DFT results

r²SCAN with HSE06 band edges run on monoclinic HfO2 [P21/c], Mo on Hf's site (remark: less sure for a partly filled d or f shell; a charge may not be stable; the host's gap may be too narrow) finished: (-/4-) level relative to the valence band maximum = 5.50 eV, (-/4-) level's depth below the conduction band minimum = 0.18 eV